Calculated properties

AlN in P63mc, wurtzite structure, in uniaxial strain normal to (10-10), lateral lattice held / r²SCAN / d(Al–N) of the most stretched bond at tensile strain ε = 0% 1.887 Å / d(Al–N) of the most stretched bond at tensile strain ε = 1.2% 1.899 Å / d(Al–N) of the most stretched bond at tensile strain ε = 3% 1.917 Å / d(Al–N) of the most stretched bond at tensile strain ε = 6% 1.953 Å / d(Al–N) of the most stretched bond at tensile strain ε = 9% 1.994 Å / d(Al–N) of the most stretched bond at tensile strain ε = 12% 2.043 Å